the aqueous cleavage of the Ti-O bond of Ti(OH)3-OTi(OH)3 (a cluster model of TiO2) by HO2⁻ (keeping its O-O bond), 3 further explicit waters, etchant at 1 mol/L, a path on which the metal first binds the new group | r2SCAN-D4/SMD//B3LYP-D4 (remark: this method missed its lab check; includes the metal's uptake of water; the metal may hold too few waters; forms with a further bridge, which can be much lower, were left out) | third-intermediate free energy relative to infinitely separated reactants (non-water ligand added to the metal, bond still intact, T = 25 °C) -88.6 kJ/mol | TS4 Gibbs energy ΔG referenced to the separate reactants at 25 °C (transfer of hydrogen) -50.9 kJ/mol | Gibbs energy of the fourth intermediate relative to the separated reactants (with the bond whole and a new group other than water on the metal, 25 °C) -64.3 kJ/mol | relative free energy ΔG of the Ti–O bond-breaking transition state TS5 at 25 °C (separated reactants taken as zero) -35.7 kJ/mol | ΔGPC relative to isolated reactants (T = 25 °C) -61.5 kJ/mol
beta-Si3N4 (P63/m), Ge on the Si site complexed with a N vacancy, charge 0, spin 1/2, on the N site with 3 Si at a mean 1.73 Å, about Cs symmetry, nucleus: N with 3 Si at 1.74 to 1.75 Å, 1.74 Å from the atom with the most spin | DD-PBE0 on HSE06 geometries | isotropic part of the nitrogen-14 hyperfine tensor 13.0 MHz | nitrogen-14 anisotropic hyperfine parameter (A∥ − a)/2 1.18 MHz | ¹⁴N nuclear quadrupole coupling constant -2.37 MHz | spin density integrated over the atom's Voronoi cell 0.024 electrons
amorphous HfO2 surface with an OH density of 6.7 nm⁻², reaction O-H* + SiMe3(NMe2) → O-SiMe3* + HNMe2 (SiMe3(NMe2) = (dimethylamino)trimethylsilane), in-plane cell area 1.19 nm² | r2SCAN+rVV10 (remark: not checked against measurements; one patch of a glass that a learned potential made; other bonds change too) | reaction energy from the separated reactants to the separated products -0.52 eV | energy of desorption of the volatile product 0.64 eV
the reaction PhEt* → cyclo[C(CHCH3)CHCHCHCHCH]* + H* on Mo(321), PhEt: ethylbenzene | RPBE//rev-vdW-DF2 (remark: not checked against measurements) | surface reaction energy ΔE, each adsorbate in its own cell -0.80 eV
reaction B2* → 2 B* on Ni-terminated δ-Ni2Si(100) (axes b < a < c) | harmonic transition-state theory on optB88-vdW//rev-vdW-DF2 (remark: the same calculation in rev-vdW-DF2 missed its lab check on barriers; the saddle has no imaginary mode on a rigid slab; the surface itself rearranges; a lower minimum than the products' lies just after the saddle) | log10 of the site-normalized backward rate constant in s⁻¹ at unit coverages, 300 °C 10.7
4H-SiC (P63mc), As on the Si site complexed with a C vacancy, energetically preferred configuration in each charge state | DD-r2SCAN (remark: not checked against measurements) | (0/-1) charge transition level above the VBM 2.62 eV | pressure coefficient of the (0/-1) charge transition level with respect to the valence band edge -1 meV/GPa | shift per unit pressure of the (0/-1) trap depth measured from the conduction band edge, EC − ET 4 meV/GPa
freestanding ZrO2 membrane with (-111) faces and 6 cation layers, derived from the monoclinic P21/c polymorph, no surface passivation, Sr incorporated on Zr sites of the second cation layer from the top, 1 per 44 Å² cell along with 1 oxygen vacancy | LDA on r2SCAN+rVV10 geometries (remark: the same calculation in r2SCAN+rVV10 missed its lab check) | segregation energy from the film's middle (negative if favorable) -0.544 eV per Sr
BN (F-43m), anti-phase boundary on the (110) plane, after a lateral shift from the ideal structure | DFT-r2SCAN (remark: not checked against measurements) | fault energy per unit area 6168 mJ/m²
corundum (Al2O3), Ru on the Al site, energetically preferred configuration in each charge state | DFT-HSE06 (remark: not checked against measurements) | relaxation volume at charge -1, Fermi level at the top of the valence band 7.9 Å^3 | V_rel (q = -1, EF = CBM) -0.3 Å^3 | sensitivity of the defect formation energy to biaxial tensile strain in the (001) plane, charge state -1, electron chemical potential at the VBM -277 meV/% | strain sensitivity of the charged-state formation energy at the VBM, q = -1, uniaxial tensile stress along [100], signed per unit tensile strain -97 meV/%
amorphous In-Ga-Zn-O (In:Ga:Zn = 10:1:1), In atom (bonded to 6 O; 3.53 Å from the defect) at interstitial H (charge +1; as a hydroxyl; nearest metals In at 2.5 Å, In at 2.6 Å, Zn at 2.8 Å, In at 3.1 Å and Ga at 3.3 Å) | DFT-r2SCAN (remark: not checked against measurements; a learned potential made the glass; without the cell's charged background, about 0.2 eV higher per unit of positive charge; with the core hole its sign may differ) | In 1s binding energy shift in the initial-state approximation, relative to the In mean in the pristine film -0.03 eV | In 1s binding energy shift in the initial-state approximation, relative to the same atom without the defect 0.14 eV
the gas-phase dissociation W(CO)4(NCMe) → W(CO)3(NCMe) + CO, NCMe: acetonitrile | B2GP-PLYP-D3(BJ)//ωB97X-D3(BJ) (remark: not checked against measurements) | ΔE_diss(0 K) 1.92 eV
α-cristobalite SiO2(101) surface with a coverage of 4.9 F/nm², etch step (*O)3SiF + HF(g) → (*O)2SiF2 + *OH (HF breaking the Si-O back bond), A_cell = 1.63 nm² | r2SCAN+rVV10 (remark: this method missed its lab check on barriers) | ΔE‡ relative to the adsorbed reactants 1.17 eV | transition state energy ETS referenced to the free reactants 0.90 eV | reverse activation energy 0.87 eV | ΔE‡_overall (maximum of Ej − Ei with state j after state i) 1.17 eV
gaseous MoCl4(OH) | PBE0-D3(BJ) | minimum Mo-Cl distance from the central atom to a ligand 2.211 Å | longest center-to-ligand Mo-Cl distance 2.321 Å | r(Mo-O) between the central atom and the ligand 1.846 Å | partial charge on the central Mo from IAO population analysis 1.36 e | q_Bader(Mo), central atom 2.23 e
wet-etch reaction in which liquid water breaks the Si-Si bond of silicon modeled as a SiH(OH)2-SiH3 cluster, 3 additional explicit water molecules, pure water, associative pathway, not the lowest one found | PBE0-D3(BJ)/SMD//B3LYP-D4 (remark: this method missed its lab check) | Gibbs free energy barrier at 25 °C (largest rise from the reactants or any preceding minimum) 94.5 kJ/mol
dissociation of adsorbed AlH(CH3) into adsorbed AlH and CH3 on the Al-terminated Al3Ta(110) surface | harmonic transition-state theory on r2SCAN+rVV10//rev-vdW-DF2 (remark: the same calculation in rev-vdW-DF2 missed its lab check on barriers) | log10 k_fwd (s⁻¹) at 200 °C 2.9 | log10 k_fwd (s⁻¹) at 300 °C 4.5 | log10 k_fwd (s⁻¹) at 400 °C 5.7 | log10 of the site-normalized backward rate constant in s⁻¹ at unit coverages, 300 °C 12.2
an adlayer of atomic Al on Ni(111), 0.85 nm² cell | r2SCAN+rVV10//rev-vdW-DF2 (remark: not checked against measurements) | E_form per adsorbate (mean, 1.2 nm⁻², μ_Al = bulk Al) -0.38 eV | E_form per adsorbate (mean, 9.4 nm⁻², μ_Al = bulk Al) -0.84 eV | E_form per adsorbate (mean, 11.8 nm⁻², μ_Al = bulk Al) -0.81 eV | E_form per adsorbate (mean, 14.2 nm⁻², μ_Al = bulk Al) -0.81 eV | E_form per adsorbate (mean, 15.3 nm⁻², μ_Al = bulk Al) -0.78 eV | E_form per adsorbate (mean, 18.9 nm⁻², μ_Al = bulk Al) -0.48 eV
dissociation of adsorbed Si2H6 into 2 adsorbed SiH3 on the Si-terminated Mo3Si(110) surface | rev-vdW-DF2 (remark: this method missed its lab check; an adsorbate has partly split; an earlier saddle may be higher) | activation barrier relative to the adsorbed reactant 0.10 eV
BMe3 adsorbed on Si0.5Ge0.5(100)-(2×1), with one H on each dimer atom, molecularly adsorbed at 0.82 per nm² | r2SCAN+rVV10 (remark: one random arrangement of the alloy) | E_def(surface) 0.01 eV | E_def(adsorbate) 0.00 eV | interaction energy between the deformed adsorbate and the deformed surface -0.31 eV | E_ads,nl (nonlocal dispersion part of the adsorption energy) -0.25 eV
Y2Si2O7 (amorphous), reaction Y-O + H2O → Y-OH + H-O of one molecule with one Y-O bond, one typical site: 2.31 Å bond, attacked Y with 7 O neighbors, leaving O with 1 Si and 2 Y neighbors, angles to the bond 87° and 127° | r2SCAN on r2SCAN+rVV10 geometries (remark: barely checked against measurements; a learned potential made the glass; other bonds change too; probably about 0.2 eV too low, to judge by coupled cluster on molecules; the search is unsure in glasses with a metal; the highest of 2 saddles; the H passes by way of another atom; the attacked bond doesn't fully break) | relative TS energy ΔETS (w.r.t. the gas-phase reactant and guest-free glass) 0.79 eV
isolated Ta⁰–Re⁰ atom pair, lowest electronic state found, unrestricted calculation | scalar-relativistic r2SCAN | spin-squared expectation value ⟨S²⟩ at 1 Å 0.61 | spin-squared expectation value ⟨S²⟩ at 1.1 Å 0.58 | spin-squared expectation value ⟨S²⟩ at 1.2 Å 0.58 | spin-squared expectation value ⟨S²⟩ at 1.3 Å 0.55 | spin-squared expectation value ⟨S²⟩ at 1.4 Å 0.48 | spin-squared expectation value ⟨S²⟩ at 1.5 Å 0.34
W (Im-3m), manganese replacing tungsten at the pure screw (1/2)⟨111⟩ dislocation, b = 1/2⟨111⟩, line direction ⟨111⟩, defect spacing of 8.2 Å along the line | DFT-PBEsol | nearest-neighbor distance of Mn at the dislocation core 2.62 Å | Löwdin Q(Mn), core site 0.41 e | Hirshfeld magnetic moment of Mn at the dislocation core 1.85 μ_B | separation between the most favourable binding site and the centre of the dislocation core 1.5 Å | excess Voronoi volume of its most stable site in the clean dislocation core 3.4 %
a-In2O3, O atom (bonded to 4 In; 3.25 Å from the defect) at an O vacancy holding one H (charge +1; as H on metal; the missing O was bonded to 3 In; nearest metals In at 2.2 Å, In at 2.2 Å, In at 2.3 Å, In at 3.8 Å and In at 3.8 Å) | DFT-r2SCAN (remark: not checked against measurements; a learned potential made the glass; without the cell's charged background, about 0.2 eV higher per unit of positive charge; with the core hole its sign may differ) | O 1s binding energy shift in the initial-state approximation, relative to the O mean in the pristine film 0.08 eV | O 1s binding energy shift in the initial-state approximation, relative to the same atom without the defect 0.16 eV
HCN adsorbed on TiN(100) exposing both N and Ti atoms | rev-vdW-DF2 (remark: this method missed its lab check) | E_ads (negative if bound) -0.65 eV | formation energy (gas-phase references: CH4, NH3, H2) 2.56 eV
the gas-phase dissociative electron attachment e⁻ + CoBr(CO)2 → Co(CO)2 + Br⁻ | PBE0-D3(BJ)//ωB97X-D3(BJ) (remark: not checked against measurements; the double hybrid and the other functionals disagree) | thermodynamic energy threshold E_thr at 0 K 0.14 eV
F on O's site in amorphous Ga2O3, at an O site originally bonded to Ga at 1.81 Å, Ga at 1.87 Å, Ga at 1.92 Å | DD-PBE0 (remark: a learned potential made the glass; not checked against measurements; one site in one model) | ΔE for filling V_O with ½F2 (q = 0 → +1, EF = E_CBM, negative if favorable) -3.20 eV | ΔE for filling V_O with ½F2 (q = +2 → +1, EF = E_CBM, negative if favorable) -5.36 eV
Ru (P63/mmc), Y on Ru's site | RPBE + defect scattering theory | direction-averaged residual resistivity per atomic percent in the dilute limit 6.78 μΩ cm per at.%
neutral F loss channel in DEA to gaseous SnF4(CO) leaving SnF3(CO)⁻ as a loosely bound complex | B2GP-PLYP-D3(BJ)//ωB97X-D3(BJ) (remark: not checked against measurements) | thermodynamic energy threshold E_thr at 0 K 0.44 eV
gas-phase dissociative ionization e⁻ + SiI(NMe2)2 → SiI(NMe2)⁺ + NMe2 + 2 e⁻ | B2GP-PLYP-D3(BJ)//ωB97X-D3(BJ) (remark: not checked against measurements) | thermodynamic energy threshold E_thr at 0 K 10.17 eV
heterostructure of SiO2 on 4H-SiC with (11-20) substrate orientation, O atom (bonded to 3 Si at 1.81 to 1.85 Å; 4.5 Å from the defect's centre; 0.5 Å into the amorphous SiO2 from the interface) at an O vacancy (charge +1; spin moment 1 μB; 0.6 Å into the amorphous SiO2 from the interface) in a stack | HSE06 ΔSCF (remark: atoms' shifts narrowly missed their lab check; one small model of the interface; the mean of any spin-split line) | O 1s BE shift vs. the same atom without the defect 2.20 eV
amorphous In-Zn mixed oxide with a molar In-to-Zn ratio of 1:3, 18 In atoms, quenched structure 4, no defects | DFT-r2SCAN (remark: not checked against measurements; a learned potential made the glass) | standard deviation of per-atom In 1s binding-energy shifts in the initial-state approximation 0.18 eV | initial-state min(EB) − ⟨EB⟩ for In 1s -0.28 eV | initial-state EB,max − ⟨EB⟩ for the In 1s level of these atoms 0.33 eV
reactant complex of the gas-phase protolysis Co(tmeda)Cl2 + CH3OH → Co(tmeda)(CH3O)Cl + HCl, quartet; tmeda: tetramethylethylenediamine | PBE0-D3(BJ)//ωB97X-D3(BJ) (remark: not checked against measurements) | relative enthalpy ΔH at 298 K (isolated reactants taken as zero) -42.7 kJ/mol
ZnGaInO4 (P2/m), Hf on the In site complexed with a Zn vacancy, Ga and Zn ordered in rows, charge 0, spin 1/2, on the In site with 6 O at a mean 2.19 Å, about C1 symmetry, nucleus: O with 1 Ga at 1.89 Å and 1 Zn at 1.99 Å, with the most spin | DFT-HSE06 (remark: this charge is never the stable one) | oxygen-17 hyperfine interaction tensor eigenvalue closest to zero 79.9 MHz | intermediate-magnitude principal value of the ¹⁷O hyperfine tensor 81.2 MHz | ¹⁷O HFC principal value Aii (greatest in magnitude) -303 MHz | core-polarization contribution to the ¹⁷O isotropic hyperfine coupling constant 110 MHz